Computed values

Q: What does GGA-PBEsol give for Ta3W (Cmmm)?
A: The calculated energy gap is 0.00 eV.

Q: What does r²SCAN give for Pt (Fm-3m)?
A: The density is 21.12 g/cc, the average distance from each atom to its closest neighbor is 2.789 angstrom, the length of lattice vector a is 3.944 angstrom and the minimum nearest-neighbour distance for Pt is 2.789 angstrom.
As measured, it has a density of 21.4 g/cm³ (at STP) and a = 3.923 Å (cubic, 300 K).

Task: estimate the GGA-PBE result for Al5Ga2P2As5 (R3m) (-3% uniaxial strain along [1-100]).
Answer: electron band mass 0.40 mₑ

Task: estimate the GGA-PBE result for HfSi3O8 (P3) (remark: doubtful).
Answer: V/N 18.8 Å³/atom

Task: estimate the GGA-PBEsol result for TiSiC2 (P3m1).
Answer: elastic stiffness constant C13 135.9 GPa, elastic stiffness constant C33 192.2 GPa and elastic stiffness constant C44 70.82 GPa

Q: What does r²SCAN give for C54 TiSi2 (Fddd) (at 5 GPa)?
A: The DOS within ~0.2 eV of E_F is 0.333 states/eV per atom.

Q: What does GFN1-xTB (tight binding) give for HfSi5C6 (P3m1)?
A: The calculated minimum direct energy gap is 1.377 eV.

Q: What does WC give for NbW (Pm-3m)?
A: The DOS within ~0.2 eV of E_F is 0.584 states/eV per atom, the average band velocity magnitude at E_F is 8.259 10⁵ m/s, the Hill shear modulus is 86.72 GPa, the polycrystalline Young's modulus (Hill) is 233.5 GPa and the energy relative to the Cmmm phase is 3.44 meV per atom.

Task: estimate the PBE+D3(BJ) result for Ti2CS2 (I4/mmm) (at 2 GPa).
Answer: V/N 15.9 Å³/atom

Task: estimate the GGA-PBE result for CsCl-type HgMn (+3% biaxial strain in the (111) plane) (remark: doubtful).
Answer: elastic strain energy 14.95 meV per atom

Q: What does GGA-PBE give for RhCuAl2 (P4mm) (-2% biaxial strain in the (001) plane)?
A: The length of lattice vector a is 3.194 angstrom, the unit cell dimension c is 5.371 angstrom, the density is 6.678 g/cc, the average distance from each atom to its closest neighbor is 2.504 angstrom, the minimum distance from Cu to its nearest neighbors is 2.500 angstrom and the distance from Cu to its farthest first-shell neighbor is 2.762 angstrom.

Task: estimate the GGA-PBEsol result for SnGe2Te3 (Immm).
Answer: length of lattice vector a 4.255 angstrom, unit-cell edge length b 6.037 angstrom, unit cell dimension c 12.79 angstrom, density 6.538 g/cc and average distance from each atom to its closest neighbor 2.960 angstrom

Task: estimate the GGA-PBEsol result for W2VHfSi4 (Pmm2).
Answer: DOS within ~0.2 eV of E_F 0.548 states/eV per atom

Task: estimate the AM05 result for TaScB2 (Pmn21).
Answer: calculated energy gap 0.00 eV

Task: estimate the MACE-MPA-0 (machine-learned potential) result for SrGeN2 (P4/nmm).
Answer: V/N 14.3 Å³/atom

Task: estimate the GGA-PBEsol result for VTi2C3 (Immm) (-1% biaxial strain in the (100) plane).
Answer: distance from Ti to its farthest first-shell neighbor 2.132 angstrom and strain perpendicular to the (100) plane 0.559 %